DFT results

[DFT-PBEsol] orthorhombic Ga2SrSe2Te2 in Cccm (remark: doubtful): static dielectric constant = 13.0
[DFT-r2SCAN] TiIrAgCu in F-43m: formation enthalpy = -0.19 eV atom⁻¹
[HSE06+D3(BJ)] Ga2Se3S2 in Cm: calculated VBM–CBM gap = 1.58 eV
[PET-MAD-S 1.6 (machine-learned potential)] trigonal ZnMgSe2 in P3m1: formation enthalpy = -1.15 eV atom⁻¹
[WC] tetragonal Ga5IrLa in P4/mmm: density of states within about 0.2 eV of the Fermi energy = 0.322 states/eV per atom
[HSEsol] tetragonal Al3Cu3NbTa in P4mm, -1.5% equibiaxial strain in (001): density of states within about 0.2 eV of the Fermi energy = 0.324 states/eV per atom, strain energy = 5.210 meV per atom, average in-plane normal stress (+ tensile, − compressive) = -3.951 GPa
[DFT-r2SCAN] HgCdSTe in P3m1: lattice parameter a = 4.398 Å, cell length c = 7.237 Å, density ρ = 6.474 g/cm3, ⟨dNN⟩ = 2.636 Å, mean bond length at the Hg site for 4-fold coordination = 2.733 Å
[AM05] orthorhombic ScYN2 in Cmmm: calculated VBM–CBM gap = 0.00 eV
[LDA (VWN)] tetragonal Zn6CuHf in P4/mmm: density of states within about 0.2 eV of the Fermi energy = 0.281 states/eV per atom
[BEEF-vdW] triclinic GaAlIn2Te4 in P1: direction-averaged hole mass mh (harmonic mean) = 0.531 m_e
[WC] cubic PdFe4V in F-43m (remark: doubtful): net magnetic moment μ = 1.07 μ_B/atom
[RPA@r2SCAN] hexagonal Ir3V in P63/mmc: formation enthalpy = -0.55 eV atom⁻¹